First-principles data

r2SCAN+SOC gives In4NSb3 (space group R3m, rhombohedral) a cell volume per atom of 30 Å³ per atom.
HISS predicts that ZrNb2 (space group Cmcm) has a DOS near EF (about ±0.2 eV) of 0.970 states/eV per atom.
HSE06 predicts that CoLaP (space group I41md, tetragonal) (remark: doubtful: a missing or small moment may come from starting with too little spin, or none) has a cell volume per atom of 19 Å³ per atom.
MACE-MPA-0 (machine-learned potential) gives Ti3W5 (space group Pm, monoclinic) (remark: without LO-TO splitting) a highest optical phonon frequency at Γ of 267 1/cm.
r2SCAN+SOC gives Pt3Ru6Nb2Ta (space group C2/m, monoclinic) a cell volume per atom of 15 Å³ per atom.
r2SCAN gives SrLa2SnO6 (space group R3) (at 4 GPa) an ε(0) of 19.
HSE06 gives Cs4H4TeS3 (space group Cm, monoclinic) an E_f of -0.7 eV/atom.
PBEsol gives HfAlSi (space group P3212) an E_f of -0.3 eV/atom.
rVV10 gives GeSb2Se4 (space group R-3m) (at 1.5 GPa) (remark: without LO-TO splitting) a highest optical phonon frequency at Γ of 198 1/cm.
PBEsol predicts that Sn2Ge4Si3C3 (space group Cm) has a DOS near EF (about ±0.4 eV) of 0.203 states/eV per atom, a G_VRH of 47.83 GPa, a Young's modulus E in the Hill approximation of 122.7 GPa, a highest zone-center phonon frequency of the computed cell of 607.2 1/cm, an E_mix (ref. Ge2SiC and Sn2SiC, both P3m1) of 8.169 meV per atom and an isotropic Poisson ratio (VRH) of 0.282.
r2SCAN+rVV10 predicts that VSnS4 (space group R3m, rhombohedral) (in the SnMoS4 lattice) has a DOS near EF (about ±0.2 eV) of 0.156 states/eV per atom, a near-EF spin polarization of 54.38 % and a maximum local spin moment of 1.118 Bohr magnetons.
PBEsol gives Ba2SnGeO6 (space group P21) an ε(0) of 12.
HSE06 predicts that Sn2Co2Ba (space group I4/mmm, tetragonal) (in the BaIr2Sn2 lattice) (remark: doubtful: the run may have ended in a false, metastable or unconverged electronic or spin state) has a softest optical mode frequency at q = 0 (negative if unstable) of -402.0 1/cm.
PBEsol predicts that ordered Sc0.8Ga0.2N (space group R-3m, rhombohedral) has a softest optical mode frequency at q = 0 (negative if unstable) of 100.7 1/cm.
r2SCAN gives Ni3Sn-type Rh3Mo a DOS near EF (about ±0.2 eV) of 0.791 states/eV per atom.
HSE06 predicts that ordered Mg0.5Zn0.5O (space group I41/amd, tetragonal) has a cell volume per atom of 10 Å³ per atom.
DD-RSH-CAM predicts that PdSeO4 (space group C2/c) (+3.6% uniaxial strain along [100], other dimensions held) has a calculated electronic band gap of 5.4 eV.
SOGGA gives Ga2Al2N3Sb (space group Cm) a DOS near EF (about ±0.2 eV) of 0.193 states/eV per atom.
PBEsol predicts that Au2NaCl3 (space group I4/mmm, tetragonal) has a softest optical mode frequency at q = 0 (negative if unstable) of -47.51 1/cm.
HSE06 gives HgBe3S3Se (space group P3m1, trigonal) a calculated lowest direct bandgap of 2.161 eV.
HSE12s gives Sn2AuPd2 (space group C2/m, monoclinic) a calculated electronic band gap of 0.0 eV.
rVV10 gives VHfS2Te2 (space group P-6m2, hexagonal) a bulk modulus B0 of 39 GPa.
HISS gives CdHgSSe (space group P3m1) a calculated electronic band gap of 0.9 eV.
TASK predicts that CdCsAs (space group P4/nmm, tetragonal) has an electron band mass of 0.23 m_0.